DFT results

| Compound | System | Functional | Remark | Initial-state O 1s binding-energy shift (relative to its element's mean in the defect-free film) [eV] | Initial-state O 1s binding-energy shift (relative to the same atom without the defect) [eV] |
|---|---|---|---|---|---|
| low-density amorphous structure of InGaZnO4 at 5.53 grams per cubic centimetre | O atom (bonded to 1 In, 1 Ga and 1 Zn; 3.60 Å from the defect) at interstitial H (charge -1; as a hydroxyl; nearest metals Zn at 2.5 Å, Zn at 2.5 Å, In at 2.6 Å, Ga at 2.7 Å and Ga at 2.9 Å) | r2SCAN meta-GGA | not checked against measurements; a learned potential made the glass; metals trap two of the electrons, and in HSE06 such forms are almost never as stable as charge +1; without the cell's charged background, about 0.2 eV higher per unit of positive charge; with the core hole its sign may differ | -0.01 | 0.07 |